First-principles data

With G0W0@r²SCAN, we obtain for Mo3W in Fm-3m, No. 225 a lifetime of electrons at 2 eV by G0W0 of 12.3 fs, an inelastic mean free path of electrons at 2 eV by G0W0 of 6.1 nm, an inelastic mean free path of electrons at 5 eV by G0W0 of 1.6 nm, a lifetime of holes at 2 eV by G0W0 of 14.6 fs and an inelastic mean free path of holes at 2 eV by G0W0 of 7.5 nm. Calculations on Ga3Cu3Mo in R-3m, No. 166 (start: r²SCAN) with G0W0@r²SCAN yield a lifetime of electrons at 2 eV by G0W0 of 9.6 fs, an inelastic mean free path of electrons at 2 eV by G0W0 of 5.2 nm, a lifetime of holes at 2 eV by G0W0 of 6.0 fs, an inelastic mean free path of holes at 2 eV by G0W0 of 0.7 nm and an inelastic mean free path of electrons at 5 eV by G0W0 of 2.1 nm. Calculations on CdIn3Sn2 in P4/mmm (start: r²SCAN) with G0W0@r²SCAN yield a lifetime of electrons at 2 eV by G0W0 of 11.1 fs, an inelastic mean free path of electrons at 2 eV by G0W0 of 13.5 nm, a lifetime of holes at 2 eV by G0W0 of 10.1 fs, an inelastic mean free path of holes at 2 eV by G0W0 of 11.0 nm and an inelastic mean free path of electrons at 5 eV by G0W0 of 2.7 nm. With G0W0@r²SCAN, we obtain for InRh3Mg3 in R-3m, No. 166 a lifetime of electrons at 2 eV by G0W0 of 8.1 fs, an inelastic mean free path of electrons at 2 eV by G0W0 of 6.1 nm, an inelastic mean free path of electrons at 5 eV by G0W0 of 1.3 nm, a lifetime of holes at 2 eV by G0W0 of 4.4 fs and an inelastic mean free path of holes at 2 eV by G0W0 of 0.9 nm. With G0W0@r²SCAN, we obtain for HgSn4 in P6/mmm a lifetime of electrons at 2 eV by G0W0 of 10.7 fs, an inelastic mean free path of electrons at 2 eV by G0W0 of 14.7 nm, an inelastic mean free path of electrons at 5 eV by G0W0 of 3.1 nm, a lifetime of holes at 2 eV by G0W0 of 8.4 fs and an inelastic mean free path of holes at 2 eV by G0W0 of 9.2 nm. Calculations on YMgTe2 in P-3m1 (start: r²SCAN) with G0W0@r²SCAN yield a lifetime of electrons at 2 eV by G0W0 of 3.3 fs, an inelastic mean free path of electrons at 2 eV by G0W0 of 1.0 nm and an inelastic mean free path of electrons at 5 eV by G0W0 of 0.7 nm. With G0W0@r²SCAN, we obtain for Sn4Sb3 in R-3m, No. 166 (start: r²SCAN) a lifetime of electrons at 2 eV by G0W0 of 10.8 fs, an inelastic mean free path of electrons at 2 eV by G0W0 of 16.1 nm, a lifetime of holes at 2 eV by G0W0 of 7.7 fs, an inelastic mean free path of holes at 2 eV by G0W0 of 7.5 nm and an inelastic mean free path of electrons at 5 eV by G0W0 of 2.9 nm. Calculations on HgAu3 in Pmma, No. 51 with G0W0@r²SCAN yield a lifetime of electrons at 2 eV by G0W0 of 15.3 fs, an inelastic mean free path of electrons at 2 eV by G0W0 of 15.3 nm, an inelastic mean free path of electrons at 5 eV by G0W0 of 2.9 nm, a lifetime of holes at 2 eV by G0W0 of 25.7 fs and an inelastic mean free path of holes at 2 eV by G0W0 of 10.0 nm.